Cu substituting for Au in PdAu [R-3m] (1 in 16) was studied in PET-OMat-S (machine-learned potential), where its substitution energy equals -0.04 eV. A substitutional P impurity at the S site (site 5 of 5) in HgZn5S5Se [No. 156] (substitution level 1/20) was studied in r2SCAN+D3(BJ), where its substitution energy equals 2.60 eV. Within mBEEF, a substitutional Cu impurity at the vanadium site in zircon-type LaVO4 (substitution level 1/6) (remark: doubtful: it includes the strain energy of another functional's geometry) is found to have a substitution energy of 11.51 eV. A substitutional Zn impurity at the Ga site (4-fold site) in Sr2Pt4Ga3Si [No. 21] (substitution level 1/9) was studied in optB88-vdW (remark: doubtful: it includes the strain energy of another functional's geometry), where its substitution energy equals 0.21 eV. A substitutional Sb impurity at the Ge site (site 2 of 2) in Ge2Bi2Te5 [No. 160] (substitution level 1/8) was studied in r2SCAN+rVV10, where its substitution energy equals 0.43 eV. Na substituting for Sr (site 3 of 3) in SrSiO3 [P-1] (1 in 6) was studied in DFT (PBEsol), where its substitution energy equals 5.04 eV. Li substituting for Ge in GeSe2 [I-42d] (1 in 10) was studied in PET-OMat-S+D3(BJ) (machine-learned potential) (remark: doubtful: it relaxed to a cell whose proportions differ from the given one's by over 8%), where its substitution energy equals 0.98 eV. A substitutional Pb impurity at the Sn site in Zr5Sn3P [No. 193] (substitution level 1/12) was studied in PET-OMat-S (machine-learned potential), where its substitution energy equals 0.79 eV.